Q: What does r²SCAN+rVV10 give for orthorhombic CsCo2Se3 (Cmcm)?
A: The N_3d(EF) of Co in states/(eV·Co atom) is 0.33 and the N_4p(EF) of Se in states/(eV·Se atom) is 0.14.

Q: What does r²SCAN give for monoclinic Sr5RhAg2 (C2/c)?
A: The N_4d(EF) of Sr in states/(eV·Sr atom) is 0.56, the N_4d(EF) of Rh in states/(eV·Rh atom) is 0.19 and the N_4d(EF) of Ag in states/(eV·Ag atom) is 0.018.

Task: estimate the r²SCAN result for rhombohedral Sc2Ag2Zn15 (R-3m).
Answer: N_3d(EF) of Sc in states/(eV·Sc atom) 1.34, N_4d(EF) of Ag in states/(eV·Ag atom) 0.034 and N_3d(EF) of Zn in states/(eV·Zn atom) 0.008

Q: What does r²SCAN give for orthorhombic Pd5Pt6Zn (Immm)?
A: The N_4d(EF) of Pd in states/(eV·Pd atom) is 1.39, the N_5d(EF) of Pt in states/(eV·Pt atom) is 1.60 and the N_3d(EF) of Zn in states/(eV·Zn atom) is 0.012.

Q: What does r²SCAN give for Ca4Al5Ge6 (Cmc21)?
A: The N_3d(EF) of Ca in states/(eV·Ca atom) is 0.14, the N_3p(EF) of Al in states/(eV·Al atom) is 0.14, the N_4s(EF) of Ge in states/(eV·Ge atom) is 0.047 and the N_4p(EF) of Ge in states/(eV·Ge atom) is 0.11.

Task: estimate the r²SCAN result for cubic MgTiNiRh (F-43m).
Answer: N_3d(EF) of Ti in states/(eV·Ti atom) 0.93, N_3d(EF) of Ni in states/(eV·Ni atom) 0.86 and N_4d(EF) of Rh in states/(eV·Rh atom) 0.45

Q: What does r²SCAN give for rhombohedral Sr2YMg9 (R-3m)?
A: The N_4d(EF) of Sr in states/(eV·Sr atom) is 1.04 and the N_4d(EF) of Y in states/(eV·Y atom) is 1.68.

Task: estimate the r²SCAN result for cubic Zr4O (Pm-3m).
Answer: N_4d(EF) of Zr in states/(eV·Zr atom) 0.67 and N_2p(EF) of O in states/(eV·O atom) 0.025

Task: estimate the r²SCAN result for trigonal ScIr2O6 (P-31m).
Answer: N_3d(EF) of Sc in states/(eV·Sc atom) 0.079, N_5d(EF) of Ir in states/(eV·Ir atom) 1.13 and N_2p(EF) of O in states/(eV·O atom) 0.28

Task: estimate the r²SCAN result for tetragonal La2Ir4SnAs3 (P-4m2).
Answer: N_5d(EF) of La in states/(eV·La atom) 0.69, N_4f(EF) of La in states/(eV·La atom) 0.12, N_5d(EF) of Ir in states/(eV·Ir atom) 0.50, N_5s(EF) of Sn in states/(eV·Sn atom) 0.10, N_5p(EF) of Sn in states/(eV·Sn atom) 0.37 and N_4s(EF) of As in states/(eV·As atom) 0.053

Task: estimate the r²SCAN result for hexagonal Pd7B3 (P6_3mc).
Answer: N_4d(EF) of Pd in states/(eV·Pd atom) 0.27 and N_2p(EF) of B in states/(eV·B atom) 0.31

Q: What does r²SCAN give for VNiIr2 (R-3m)?
A: The N_3d(EF) of V in states/(eV·V atom) is 0.58, the N_3d(EF) of Ni in states/(eV·Ni atom) is 0.81 and the N_5d(EF) of Ir in states/(eV·Ir atom) is 0.39.